First-principles data

[transition-state theory on ωB97M-V//r²SCAN+rVV10] methylated amorphous SiO2 (a model of SiOCH), with 2.8 Si-CH3 and 1.4 OH per nm², carrying the product of O-H* + Mo(PhEt)2 → O-Mo(PhEt)(PhEt·H)*, H2 adsorbed, 1.45 nm² cell, gas at 10 Pa (remark: not checked against measurements; one patch of a glass that a learned potential made; the precursor's own reaction is doubtful; the slab may have a lower form): log10 of the equilibrium fractional coverage by the intact molecule at 250 °C, ignoring reactions = -7.7